Calculated properties

When Na3C2As [P-3m1] is calculated with DFT (r2SCAN), the calculated E_gap is 0.00 eV.